DyNiSi2 [Cmcm] by DFT (r2SCAN) -> interband ε2 (0.5 eV) 40, interband ε2 (0.75 eV) 22, interband ε2 (1 eV) 16, interband ε2 (1.25 eV) 16, interband ε2 (1.5 eV) 17, interband ε2 (2 eV) 18
Ti2Ni9Sb [P4/mmm] by DFT (r2SCAN) -> interband ε2 (0.5 eV) 25, interband ε2 (0.75 eV) 53, interband ε2 (1 eV) 43, interband ε2 (1.25 eV) 52, interband ε2 (1.5 eV) 56, interband ε2 (2 eV) 35
Rh2CoGa [P4/mmm] by DFT (r2SCAN) -> interband ε2 (3 eV) 15, interband ε2 (5 eV) 5.9
CuNi9Sc2 [P4/mmm, No. 123] by DFT (r2SCAN) -> interband ε2 (0.5 eV) 71, interband ε2 (0.75 eV) 50, interband ε2 (1 eV) 35, interband ε2 (1.25 eV) 38, interband ε2 (1.5 eV) 37, interband ε2 (2 eV) 24
TaZr4Hf3N8 [R-3m, No. 166] by DFT (r2SCAN) -> interband ε2 (0.5 eV) 93, interband ε2 (0.75 eV) 25, interband ε2 (1 eV) 10, interband ε2 (1.25 eV) 5.2, interband ε2 (1.5 eV) 3.1, interband ε2 (2 eV) 1.9
AlPtGe [F-43m, No. 216] by DFT (r2SCAN) -> interband ε2 (3 eV) 10, interband ε2 (5 eV) 7.0
Al3Ir2Ba2 [C2/m, No. 12] by DFT (r2SCAN) -> interband ε2 (0.5 eV) 55, interband ε2 (0.75 eV) 50, interband ε2 (1 eV) 31, interband ε2 (1.25 eV) 27, interband ε2 (1.5 eV) 19, interband ε2 (2 eV) 12
Sn2Zn4Sc3 [C2/m, No. 12] by DFT (r2SCAN) -> interband ε2 (3 eV) 16, interband ε2 (5 eV) 10
Zn3RhY [P2_1/m, No. 11] by DFT (r2SCAN) -> interband ε2 (0.5 eV) 60, interband ε2 (0.75 eV) 48, interband ε2 (1 eV) 38, interband ε2 (1.25 eV) 34, interband ε2 (1.5 eV) 29, interband ε2 (2 eV) 22
Ti2GeSi3 [Pmmn, No. 59] by DFT (r2SCAN) -> interband ε2 (3 eV) 20, interband ε2 (5 eV) 18
Au3La3Si2 [Cmcm, No. 63] by DFT (r2SCAN) -> interband ε2 (3 eV) 9.1, interband ε2 (5 eV) 9.3
NbY5N6 [C2/m, No. 12] by DFT (r2SCAN) -> interband ε2 (0.5 eV) 21, interband ε2 (0.75 eV) 6.0, interband ε2 (1 eV) 3.6, interband ε2 (1.25 eV) 2.5, interband ε2 (1.5 eV) 2.2, interband ε2 (2 eV) 2.3
TlDy [Pm-3m, No. 221] by DFT (r2SCAN) -> interband ε2 (0.5 eV) 18, interband ε2 (0.75 eV) 34, interband ε2 (1 eV) 48, interband ε2 (1.25 eV) 40, interband ε2 (1.5 eV) 30, interband ε2 (2 eV) 25
Ga2ScLa [Fm-3m, No. 225] by DFT (r2SCAN) -> interband ε2 (3 eV) 16, interband ε2 (5 eV) 5.2
GaZn2Au2Sc [P-3m1, No. 164] by DFT (r2SCAN) -> interband ε2 (0.5 eV) 56, interband ε2 (0.75 eV) 140, interband ε2 (1 eV) 60, interband ε2 (1.25 eV) 32, interband ε2 (1.5 eV) 25, interband ε2 (2 eV) 20
Ga5Rh6Sc [Cmmm, No. 65] by DFT (r2SCAN) -> interband ε2 (0.5 eV) 20, interband ε2 (0.75 eV) 25, interband ε2 (1 eV) 23, interband ε2 (1.25 eV) 22, interband ε2 (1.5 eV) 19, interband ε2 (2 eV) 15
Sn3Pd4Ba2As [P-4m2, No. 115] by DFT (r2SCAN) -> interband ε2 (0.5 eV) 76, interband ε2 (0.75 eV) 48, interband ε2 (1 eV) 27, interband ε2 (1.25 eV) 35, interband ε2 (1.5 eV) 22, interband ε2 (2 eV) 9.4
U3NaK4O12 [Im-3m, No. 229] by DFT (r2SCAN) -> interband ε2 (0.5 eV) 5.8, interband ε2 (0.75 eV) 1.7, interband ε2 (1 eV) 0.87, interband ε2 (1.25 eV) 0.48, interband ε2 (1.5 eV) 0.27, interband ε2 (2 eV) 0.14
SnRu6Nb5 [Immm, No. 71] by DFT (r2SCAN) -> interband ε2 (0.5 eV) 53, interband ε2 (0.75 eV) 38, interband ε2 (1 eV) 38, interband ε2 (1.25 eV) 42, interband ε2 (1.5 eV) 37, interband ε2 (2 eV) 33
Zn2CoSi [P6_3/mmc, No. 194] by DFT (r2SCAN) -> interband ε2 (3 eV) 14, interband ε2 (5 eV) 11
MgSc3C [Pm-3m, No. 221] by DFT (r2SCAN) -> interband ε2 (3 eV) 14, interband ε2 (5 eV) 7.2
GdLa3O [Pm-3m, No. 221] by r2SCAN+rVV10 -> interband ε2 (0.5 eV) 83, interband ε2 (0.75 eV) 62, interband ε2 (1 eV) 46, interband ε2 (1.25 eV) 37, interband ε2 (1.5 eV) 29, interband ε2 (2 eV) 16
ZnFe4V3 [R-3m, No. 166] by DFT (r2SCAN) -> interband ε2 (0.5 eV) 80, interband ε2 (0.75 eV) 56, interband ε2 (1 eV) 41, interband ε2 (1.25 eV) 35, interband ε2 (1.5 eV) 26, interband ε2 (2 eV) 18
SnRhNiMn [F-43m, No. 216] by DFT (r2SCAN) -> interband ε2 (3 eV) 8.3, interband ε2 (5 eV) 8.2
Ni5GeB2 [I4/mcm] by DFT (r2SCAN) -> interband ε2 (0.5 eV) 63, interband ε2 (0.75 eV) 49, interband ε2 (1 eV) 40, interband ε2 (1.25 eV) 29, interband ε2 (1.5 eV) 24, interband ε2 (2 eV) 17
InNb4C2Se [P-6m2, No. 187] by DFT (r2SCAN) -> interband ε2 (0.5 eV) 50, interband ε2 (0.75 eV) 60, interband ε2 (1 eV) 37, interband ε2 (1.25 eV) 28, interband ε2 (1.5 eV) 22, interband ε2 (2 eV) 16
AuPd3Sb6Te2 [R-3, No. 148] by DFT (r2SCAN) -> interband ε2 (0.5 eV) 50, interband ε2 (0.75 eV) 39, interband ε2 (1 eV) 42, interband ε2 (1.25 eV) 37, interband ε2 (1.5 eV) 30, interband ε2 (2 eV) 30
Pd3Te2Se6 [R-3, No. 148] by DFT (r2SCAN) -> interband ε2 (3 eV) 11, interband ε2 (5 eV) 5.1
ε-zirconium(II) hydride [I4/mmm, No. 139] by DFT (r2SCAN) -> interband ε2 (3 eV) 11, interband ε2 (5 eV) 4.4
PtIrFeNb [I-4m2, No. 119] by DFT (r2SCAN) -> interband ε2 (0.5 eV) 30, interband ε2 (0.75 eV) 28, interband ε2 (1 eV) 19, interband ε2 (1.25 eV) 19, interband ε2 (1.5 eV) 27, interband ε2 (2 eV) 31
Ga2Ir4MgSc [P4/mmm, No. 123] by DFT (r2SCAN) -> interband ε2 (0.5 eV) 21, interband ε2 (0.75 eV) 8.9, interband ε2 (1 eV) 17, interband ε2 (1.25 eV) 19, interband ε2 (1.5 eV) 18, interband ε2 (2 eV) 17
Al4Zn3Sr2Si [P-4m2, No. 115] by DFT (r2SCAN) -> interband ε2 (3 eV) 20, interband ε2 (5 eV) 4.9